Calculations on an Al dopant on a Ge site in melilite-type Ba₂MgGe₂O₇ (in the growth regime where the defect forms most readily) with r²SCAN with HSE06 band edges yield a formation energy for EF in the middle of the band gap of 0.87 eV.
Calculations on Ca2Au2Sn3 in C2/m with DFT-r2SCAN yield a magnitude of e²qQ/h at the Au site of 26.7 MHz and a highest-frequency Au NQR line of 15.3 MHz.